Calculated properties

| compound | space group | case | functional | remark | result |
|---|---|---|---|---|---|
| thermal ALD of RhAl on Al/Rh-terminated RhAl(110) from Rh(Me-amd)(CO)2, then AlH(CH3)2 | - | doses: 10 Pa for 2 s then 100 Pa for 10 s, with 5 s purges, Me-amd: N,N'-dimethylacetamidinate | a mean-field microkinetic model on rev-vdW-DF2 (worse than guessing on published processes) | this model missed its lab check; growth from the precursor alone may be false; the precursor already loosens a ligand as it lands; the model has no sink for the precursor's carbon, so any that stays limits growth; by-products leave only because the model's crowding weakens their binding; unlimited, CVD-like growth from an endless supply of gas, off the film's composition, with solid C favoured | net growth per cycle (GPC) of Al at 100 °C 0.00 atoms/nm²; net growth per cycle (GPC) of Rh at 100 °C 1.5 atoms/nm²; net growth per cycle (GPC) of Al at 200 °C 0.16 atoms/nm²; net growth per cycle (GPC) of Rh at 200 °C 570 atoms/nm²; net growth per cycle (GPC) of Al at 300 °C 40 atoms/nm²; net growth per cycle (GPC) of Rh at 300 °C 20000 atoms/nm² |
| cubic O3SrTi | - | point defect Si_{O} | r2SCAN with HSE06 band edges + a hydrogenic model with r2SCAN's band mass | the perfect host is probably unstable at 0 K; a charge may not be stable; the host's gap is unsure | double donor level (2+/+) above E_v 3.33 eV; double donor level (2+/+) below E_c 0.00 eV |
| a-InGaZnO (In:Ga:Zn = 2:1:2) | - | In atom (bonded to 5 O; to 6 O without the defect; 2.45 Å from the defect) at an O vacancy (charge 0; the missing O was bonded to 2 In and 2 Zn; nearest metals Zn at 1.8 Å, In at 1.9 Å, Zn at 2.2 Å, In at 2.5 Å and In at 2.9 Å) | DFT (r2SCAN) | such values missed their lab check, which had only other elements; a learned potential made the glass; it may ionize in a larger cell | ¹¹⁵In quadrupole coupling C_Q (eQV_zz/h) 273 MHz; quadrupolar asymmetry parameter η_Q 0.42 |
| amorphous SiO2 surface with an OH density of 4.1 nm⁻² | - | bis(cyclopentadienyl)dihydridomolybdenum adsorbed on a full inhibitor layer of (dimethylamino)trimethylsilane (bound by SiMe3(NMe2) + H* → SiC3H9* + C2H7N; 2.8 per nm²), 1.45 nm² cell | transition-state theory on optB88-vdW//r2SCAN+rVV10 | not checked against measurements; one patch of a glass that a learned potential made; the slab has a lower form; with estimated vibrations | Arrhenius desorption activation energy of the intact molecule at 250 °C 0.68 eV; log10 k_des (k_des in s⁻¹) for desorption of the intact molecule at 150 °C 8.9; log10 k_des (k_des in s⁻¹) for desorption of the intact molecule at 250 °C 10.5; log10 k_des (k_des in s⁻¹) for desorption of the intact molecule at 350 °C 11.5 |
| gas-phase reaction GaMe2(nPr) → GaHMe2 + propene | - | - | PBE0-D3(BJ) | - | transition-state imaginary wavenumber (magnitude) 707 cm-1; transition-state C-H bond length (bond being broken) 1.696 Å; transition-state Ga-C bond length (bond being broken) 2.156 Å; forming Ga-H bond length in the transition state 1.672 Å |
| beta-Si3N4 | P63/m | C on Si's site next to interstitial H, net spin 1 μB at charge 0 and 0 μB at charge -1, in a metastable form at charge 0 | DD-r2SCAN | it has rearranged away from the named sites; one charge is never the lowest (negative U) | mass-weighted displacement ΔQ between charge states 0 and -1 1.03 amu^½ Å; largest atom displacement on changing charge state, 0/-1 0.11 Å |
| SiCl(NH2)⁻ formation through loss of neutral NH2 in DEA to gaseous SiCl(NH2)2 | - | - | B2GP-PLYP-D3(BJ)//ωB97X-D3(BJ) | not checked against measurements | 0 K thermochemical threshold energy 2.37 eV |
| amorphous InZnO_x (In/Zn = 1/1) | - | O atom (neighbours Zn at 1.89 Å (which has 4 O), Zn at 1.98 Å (4 O), In at 2.04 Å (6 O), In at 2.15 Å (6 O)), defect-free, quenched sample 4 | DFT (r2SCAN) | not checked against measurements; a learned potential made the glass | initial-state O 1s core-level binding energy shift relative to the O average in the defect-free film 0.22 eV |
| a-InGaZnO (In:Ga:Zn = 1:3:2) | - | O atom (neighbours Ga at 1.88 Å (which has 4 O), Ga at 1.98 Å (4 O), Zn at 2.03 Å (4 O); 2.73 Å from the defect) at interstitial H (charge -1; as H on metal; nearest metals Ga at 1.6 Å, Zn at 2.0 Å, Ga at 2.6 Å, Ga at 2.9 Å and Ga at 3.0 Å) | DFT (r2SCAN) | not checked against measurements; a learned potential made the glass; usually not the lowest form at this charge; without the cell's charged background, about 0.2 eV higher per unit of positive charge; with the core hole its sign may differ | initial-state O 1s core-level binding energy shift relative to the O average in the defect-free film 0.12 eV; O 1s BE shift (initial state only, same atom, defective minus pristine) -0.45 eV |
| the product complex of the gas-phase ligand exchange TaCl5 + Al(N(CH3)2)3 → Ta(N(CH3)2)Cl4 + Al(N(CH3)2)2Cl | - | singlet | PW6B95-D3(BJ)//ωB97X-D3(BJ) | not checked against measurements | enthalpy relative to the separated reactants at 298 K -224.4 kJ mol⁻¹ |
| CH2C(O)CHCCH* fragmentation step giving CH2C(O)CHC* + CH* on an Mo(110) slab | - | - | RPBE//rev-vdW-DF2 | - | energy barrier for the surface reaction from the adsorbed initial state 1.00 eV |
| bare Cu(111) | - | pentanenitrile adsorbed, 0.88 nm² cell | r2SCAN+rVV10 | - | adsorption energy of the intact molecule, negative when bound -0.94 eV |
| amorphous Ga-Zn oxide (Ga:Zn = 5:1) | - | O atom (bonded to 4 Ga at 1.91 to 2.13 Å), defect-free, quenched sample 1 | DFT (r2SCAN) | such values missed their lab check; a learned potential made the glass | ¹⁷O quadrupolar coupling constant C_Q 1.60 MHz; quadrupolar asymmetry parameter η_Q 0.59 |
| aqueous oxidation of the Si-C bond of SiF3-CH3 (a cluster model of a low-k organosilicate) by HO2⁻ | - | 3 further explicit waters, etchant at 1 mol/L, multistep oxidation | ωB97M-V/C-PCM//B3LYP-D4 | this method missed its lab check; probably too high, as this functional overestimates saddles with a long O-O bond | Gibbs energy of the second transition state relative to the separated reactants (Si-O forms, C-O forms, Si-C breaks, O-O breaks and H transfer, 25 °C) 89.1 kJ/mol |
| SrZrO3 crystallized in a perovskite lattice | - | (111) film at +2% biaxial strain, space group P21/c, pseudocubic axes a ≤ b ≤ c | DFT (PBEsol) | the same calculation in PBEsol on the r2SCAN+rVV10 structure missed its lab check | electronic dielectric constant along a 4.68; electronic dielectric constant ε_∞ along b 4.68; ε_∞ (E ∥ c) 4.66 |
| Pca2₁ ZrO2 with 3.12% Sr on cation sites, compensated by vacancies on 1.56% of O sites | - | (001) film at +1% biaxial strain, one quasi-random Zr31SrO63 cell, single domain, axis 1 the long one and 3 along the polarization as counted from fluorite | DFT (PBEsol) | not checked against measurements | piezoelectric stress constant e33 -1.77 C/m²; piezoelectric stress constant e31 -1.95 C/m²; piezoelectric stress constant e32 -1.94 C/m²; piezoelectric stress constant e15 -0.38 C/m²; piezoelectric stress constant e24 0.63 C/m² |
| wurtzite Al0.75Sc0.25N alloyed with B at 8.33% of the cation sites | - | (0001) film at +3% biaxial strain, one quasi-random Al32Sc12B4N48 cell | DFT (PBEsol) | the same calculation in r2SCAN+rVV10 missed its lab check | thickness coupling coefficient kt² 36.4 % |
| substrate-free TiO2 film (tetragonal rutile, P42/mnm) with (001) orientation and 10 layers of cations | - | 2×2 cell, with 2 × (O replaced by 2 F) on each face per 84 Å² cell | LDA on r2SCAN+rVV10 geometries | not checked against measurements; these methods wrongly put other TiO2 phases below rutile | energy relative to the bulk rutile (P42/mnm) phase and free HF and H2O at 0 K 183.1 meV per cation |
| bare (111)-oriented Cu2O surface | - | ordered monolayer of the carboxylic acid C12H22O2 (R-COOH → RCOO* + H*, R = undec-10-enyl, H* on a surface anion), 3.23 molecules per nm², 1 per cell | rev-vdW-DF2 | a non-stoichiometric surface may be more stable; protons moved, so the layer isn't quite the equation's product; includes a rearrangement of the surface | number of gauche defects in the tails 0 per cell; mean number of adsorbate–substrate bonds 1 per molecule; bond length between the molecule's anchoring O atom and the substrate Cu 1.87 Å |
| m-HfO2 | - | point defect P_{O}, in its lowest form at each charge | hybrid DFT (HSE06) | not checked against measurements | change in charged-state formation energy at E_F = VBM, q = +1, hydrostatic ΔV/V = -1.5% 135 meV; change in charged-state formation energy at E_F = VBM, q = +1, hydrostatic ΔV/V = +1.5% -146 meV; change in defect formation energy at -2% biaxial strain in the (001) plane for charge state +1, with the Fermi level at the VBM 500 meV; change in defect formation energy at +2% biaxial strain in the (001) plane for charge state +1, with the Fermi level at the VBM -519 meV; ΔE^f (q = +1, E_F = E_v, σ ∥ [100], ε = -1%) 42 meV; ΔE^f (q = +1, E_F = E_v, σ ∥ [100], ε = +1%) -47 meV |
| germanium (100)-(2×1) surface passivated with one SH and one H per dimer, SH groups in a line on one side of the dimer row | - | reaction S-H* + MoO2Cl2 → S-MoO2Cl* + HCl (first ligand exchange), 1.28 nm² cell | HSE06-D3(BJ)//r2SCAN+rVV10 | not checked against measurements | energy of adsorption before reaction, with negative values for bound states -0.83 eV; energy of reaction between isolated reactants and isolated products -0.29 eV; reaction energy from separated reactants to separated products, best site found -0.38 eV; ΔE_rxn from the separated reactants to the adsorbed products, prior to desorption -0.36 eV; desorption energy E_des (gaseous product) 0.07 eV |
| cleavage of the Si-O bond in the hydrogen silsesquioxane model cluster SiH(OSiH3)2-OSiH3 by aqueous HF | - | 3 further explicit waters, etchant at 1 mol/L, associative path | r2SCAN-D4/SMD//B3LYP-D4 | this method missed its lab check | complexation free energy at 25 °C (reactant complex minus separated reactants) 35.6 kJ mol⁻¹; Gibbs free energy of the first transition state (Si-F bond formation and H transfer) relative to the separated reactants at 25 °C 53.8 kJ mol⁻¹; ΔG for forming the first intermediate, an adduct, from the separate reactants at 25 °C 43.4 kJ mol⁻¹; Gibbs energy ΔG of the 2nd intermediate (addition complex) relative to the infinitely separated reactants at 25 °C 44.9 kJ mol⁻¹; ΔG‡ for Si-O bond cleavage via TS3 measured from the separated reactants at 25 °C 48.1 kJ mol⁻¹; free energy of the product complex with respect to the isolated reactants at 25 °C 26.8 kJ mol⁻¹ |
| a-InGaZnO (In:Ga:Zn = 2:1:3) | - | hydroxyl's O at interstitial H (charge -1; with two electrons trapped on metals) | DFT (r2SCAN) | such values missed their lab check; a learned potential made the glass; most sites may ionize in a larger cell; most sites include a lasting rearrangement of the glass; most sites are probably less stable than at charge +1 | mean absolute nuclear quadrupole coupling constant C_Q of oxygen-17 across 8 sites 4.30 MHz; lowest absolute value of C_Q(¹⁷O) across 8 sites 1.35 MHz; 8-site maximum of the magnitude of C_Q = eQV_zz/h for O-17 6.73 MHz; site-to-site variation in the absolute ¹⁷O quadrupole coupling constant C_Q (1σ, 8 sites) 1.95 MHz |
| W self-diffusion along the Σ13 (510)[001] symmetric tilt grain boundary in bcc W | - | - | RPBE | the same calculation in r2SCAN missed its lab check | energy of formation of a W vacancy 1.59 eV; formation energy E_f of the W self-interstitial defect 1.80 eV |
| CaZn5 | P6/mmm | r2SCAN structure | hybrid DFT (HSE06) | - | a-axis ρ₀λ figure of merit in the constant-mean-free-path approximation 12.4 ×10⁻¹⁶ Ω m²; ρ₀λ product along c (constant mean free path approximation) 11.2 ×10⁻¹⁶ Ω m²; ρλ (constant λ, from direction-averaged σ) 11.9 ×10⁻¹⁶ Ω m² |
| the reaction CH3CH2CHCH2* → CH3CHCHCH2* + H* on Ru(0001) | - | - | RPBE//rev-vdW-DF2 | not checked against measurements | reaction energy relative to isolated adsorbed species, without coadsorbate interactions -0.23 eV |
| amorphous InGaZnO4 (cooled at 3 K/ps) | - | Ga atom (bonded to 4 O; 3.04 Å from the defect) at interstitial H (charge +1; as a hydroxyl; nearest metals In at 2.3 Å, Zn at 2.4 Å, Zn at 2.4 Å, Ga at 2.7 Å and In at 2.8 Å) | DFT (r2SCAN) | such values missed their lab check; a learned potential made the glass; includes a lasting rearrangement of the glass | ⁷¹Ga quadrupole coupling C_Q (eQV_zz/h) -25.8 MHz; quadrupolar asymmetry parameter η_Q 0.37 |
| Rh/1T-PtS2 monolayer with one upper-face S monovacancy (one Rh atom, no substrate) | - | - | RPBE on r2SCAN+rVV10 geometries | not checked against measurements | ΔE‡ for downward passage through the sheet, relative to the landing site on the upper face 2.47 eV; penetration barrier from below, relative to the landing site 1.91 eV |
| reaction Rh(cod)(Cp)* + H* → Rh(cod)* + CpH* on Rh(211) | - | cod: 1,5-cyclooctadiene | harmonic transition-state theory on rev-vdW-DF2 | this method missed its lab check on barriers; the saddle is only one stage's, and another may be higher; a lower path, on which other bonds change too, may exist; DFT didn't follow the whole path | log10 of the forward reaction rate per site in s⁻¹ at unit coverages and 200 °C 2.0; log10 of the forward reaction rate per site in s⁻¹ at unit coverages and 300 °C 4.0; log10 of the forward reaction rate per site in s⁻¹ at unit coverages and 400 °C 5.3; log10 of the reverse rate coefficient in s⁻¹ per surface site at 300 °C, for unit coverages of the reacting species -6.8 |
| Si(100)-(2×1) slab fully F-capped at the dimers, one F per dimer atom | - | etch step (*Si)SiF3 + HF(g) → *SiH + SiF4(g) (HF breaking the last Si-Si back bond; once the site has reacted with 2 F2; Ge in place of one of the site's Si neighbours), 1.18 nm² cell | ωB97M-V//r2SCAN+rVV10 | r2SCAN+rVV10 missed its lab check on barriers | activation barrier relative to the adsorbed state 1.60 eV; energy of the TS referenced to the separated reactants 1.27 eV; reverse barrier from the adsorbed products 2.99 eV; overall activation barrier including product desorption (maximum energy increase from any state to a subsequent one) 1.60 eV |
| single Li adatom on suspended monolayer 1H (trigonal prismatic) MoS2 with one Mo site occupied by Re | - | where it lands | r2SCAN+rVV10 | this method missed its lab check | atom–sheet distance, measured from the sheet's mid-plane 3.01 Å |
| gas-phase dissociative ionization e⁻ + Ru(CO)3(thf) → Ru(CO)3 + THF⁺ + 2 e⁻ | - | thf: tetrahydrofuran | B2GP-PLYP-D3(BJ)//ωB97X-D3(BJ) | not checked against measurements | 0 K thermochemical threshold energy 10.77 eV |